First-principles data

| Compound | System | Method | Remark | Thermochemical reaction threshold ΔE(0 K) [eV] |
|---|---|---|---|---|
| the gas-phase dissociative ionization e⁻ + WHF5 → WHF4⁺ + F + 2 e⁻ | - | B2GP-PLYP-D3(BJ)//ωB97X-D3(BJ) | not checked against measurements | 13.22 |
| dissociative electron ionisation of an isolated Zn(SiH3)2 molecule into Zn(SiH3)⁺, neutral SiH3 and 2 outgoing electrons | - | ωB97M-V//ωB97X-D3(BJ) | not checked against measurements | 9.68 |
| EI fragmentation ZnH(NH2) + e⁻ → [NH2]⁺ + ZnH + 2e⁻ (gas phase) | - | ωB97M-V//ωB97X-D3(BJ) | not checked against measurements | 14.74 |
| the gas-phase dissociative electron attachment e⁻ + SiMe3(SMe) → SiMe2(SMe) + CH3⁻ | - | B2GP-PLYP-D3(BJ)//ωB97X-D3(BJ) | not checked against measurements | 3.81 |
| gas-phase dissociative ionization e⁻ + HfCpCl2 → HfCpCl + Cl⁺ + 2 e⁻ | - | CCSD(T)//ωB97X-D3(BJ) | not checked against measurements; a ground state's spin is unsure | 18.11 |
| gas-phase dissociative ionization e⁻ + RuCpCl(CO)2 → RuCp(CO)2 + Cl⁺ + 2 e⁻ | - | PBE0-D3(BJ)//ωB97X-D3(BJ) | not checked against measurements | 16.26 |
| AsH2⁻ + OH channel of dissociative attachment to AsH2(OH) in the gas phase | - | B2GP-PLYP-D3(BJ)//ωB97X-D3(BJ) | not checked against measurements | 2.10 |
| gas-phase dipolar dissociation e⁻ + ZrF → Zr⁺ + F⁻ + e⁻ | - | B2GP-PLYP-D3(BJ)//ωB97X-D3(BJ) | not checked against measurements; a ground state's spin is unsure; spin-contaminated; an atom's spin-orbit lowering may be too small | 9.47 |
| the gas-phase dissociative electron attachment e⁻ + NiCl2(PH3) → NiCl(PH3) + Cl⁻ | - | PBE0-D3(BJ)//ωB97X-D3(BJ) | not checked against measurements | -0.56 |
| gas-phase dissociative electron attachment e⁻ + CuCp(py) → CuCp⁻ + pyridine | py: pyridine | PBE0-D3(BJ)//ωB97X-D3(BJ) | not checked against measurements; a structure keeps a stray imaginary mode | 0.77 |
| dissociative electron ionisation of an isolated ScCl3(NH3) molecule into ScCl3⁺, neutral NH3 and 2 outgoing electrons | - | CCSD(T)//ωB97X-D3(BJ) | not checked against measurements | 12.71 |
| gas-phase ion-pair dissociation e⁻ + CoBr(CO) → Co(CO)⁺ + Br⁻ + e⁻ | - | CCSD(T)//ωB97X-D3(BJ) | not checked against measurements | 7.75 |